Simulation summary

* substitutional Mn on an Mo site at the coincidence interface between tetragonal MoSi2(110) and Ti(0001), most stable site, one solute atom per 0.71 nm², matched at 4:9 surface cells, rotated by 0.1°, Ti strained by 2.8% and 2.5%: r2SCAN meta-GGA (remark: an idealized interface, with no sites tried inside the Ti) r_min(Mn–Si) measured from the solute 2.46 Å, r_min(Mn–Ti) measured from the solute 2.97 Å, r_min(Mn–Mo) measured from the solute 3.05 Å, atomic magnetic moment of the Mn solute, Hirshfeld partitioning 0.00 μ_B, V_Voronoi of the Mn solute 13.3 Å3